DFT results

[transition-state theory on rev-vdW-DF2//r2SCAN+rVV10] non-crystalline SiO2 with 4.1 surface OH groups per square nanometer, reaction Mo(CO)6 → Mo(CO)5* + CO at a full inhibitor layer of 1,3-dimethylimidazol-2-ylidene (bound by IMe + H* → C5H9N2*; 0.7 per nm²), 10 Pa gas pressure, 1.45 nm² cell (remark: not checked against measurements; an unconfirmed saddle; one patch of a glass that a learned potential made; the slab has a lower form; with estimated vibrations): activation energy of the reaction from the adsorbed state, from the local Arrhenius slope at 250 °C = 1.07 eV, common logarithm of the forward reaction rate coefficient (per second, from the adsorbed state) at 250 °C = 2.1, common logarithm of the rate coefficient for the reverse process (per second) at 250 °C = 5.2, log10 of the reactive sticking coefficient at 250 °C = -10.4
[transition-state theory on rev-vdW-DF2//r2SCAN+rVV10] non-crystalline Al2O3 with 7.2 surface OH groups per square nanometer, reaction [C6H6N]* + Mo(PhEt)2 → [C6H6N]Mo(PhEt)* + PhEt (Mo(PhEt)2 = bis(ethylbenzene)molybdenum) at a full inhibitor layer of aniline (bound by aniline + OH* → C6H6N* + H2O; 4.5 per nm²), less one molecule per cell,, 10 Pa gas pressure, 1.11 nm² cell (remark: not checked against measurements; from a constrained structure, not a true saddle; one patch of a glass that a learned potential made; the constraint may raise the top; the slab has a lower form; with estimated vibrations): activation energy of the reaction from the adsorbed state, from the local Arrhenius slope at 250 °C = 3.86 eV, common logarithm of the forward reaction rate coefficient (per second, from the adsorbed state) at 250 °C = -24.9, log10 of the reactive sticking coefficient at 250 °C = -37.0
[transition-state theory on optB88-vdW//r2SCAN+rVV10] amorphous Si3N4 surface with 4.3 NH2 nm⁻² and 4.3 NH nm⁻², reaction [C5H7O2]* + Ru(tmm)(CO)3 → [C5H7O2]Ru(tmm)(CO)2* + CO (Ru(tmm)(CO)3 = tricarbonyl(trimethylenemethane)ruthenium) at a full inhibitor layer of acetylacetone (enol) (bound by Hacac + NH2* → C5H7O2* + NH3; 3.4 per nm²), less one molecule per cell,, 10 Pa gas pressure, 1.16 nm² cell (remark: not checked against measurements; an unconfirmed saddle; its edge-sharing tetrahedra may be unusually reactive; one patch of a glass that a learned potential made; the slab has a lower form; with estimated vibrations): activation energy of the reaction from the adsorbed state, from the local Arrhenius slope at 250 °C = 1.90 eV, common logarithm of the forward reaction rate coefficient (per second, from the adsorbed state) at 250 °C = -4.8, common logarithm of the rate coefficient for the reverse process (per second) at 250 °C = 5.8, log10 of the reactive sticking coefficient at 250 °C = -14.8
[transition-state theory on rev-vdW-DF2//r2SCAN+rVV10] bare Ru(0001), reaction HfCl4 → HfCl3* + Cl* at a full inhibitor layer of diethyl sulfide (bound by Et2S → C2H5S* + C2H5*; 2.5 per nm²), less one molecule per cell,, 1.57 nm² cell, gas at 10 Pa (remark: not checked against measurements; an unconfirmed saddle; with estimated vibrations): activation energy of the reaction from the adsorbed state, from the local Arrhenius slope at 250 °C = 0.31 eV, common logarithm of the forward reaction rate coefficient (per second, from the adsorbed state) at 250 °C = 10.1, common logarithm of the rate coefficient for the reverse process (per second) at 250 °C = 9.1, log10 of forward reaction events per site per second at 250 °C, disregarding the reverse reaction = 4.1